| crystal | symmetry | case | theory | remark | Sharvin conductance per unit width with EF shifted by -0.2 eV [G₀/nm] | Sharvin conductance per unit width with EF shifted by -0.1 eV [G₀/nm] | Sharvin conductance per unit width with EF shifted by +0.1 eV [G₀/nm] | Sharvin conductance per unit width with EF shifted by +0.2 eV [G₀/nm] |
|---|---|---|---|---|---|---|---|---|
| tetragonal PTa | I41md, #109 | freestanding 1.16 nm thick membrane with (100) surface orientation, made, thickness 7 ML, temperature 300 K, current direction [001] | PBEsol on rescaled r2SCAN geometries | not checked against measurements | 2.95 | 2.21 | 1.70 | 2.23 |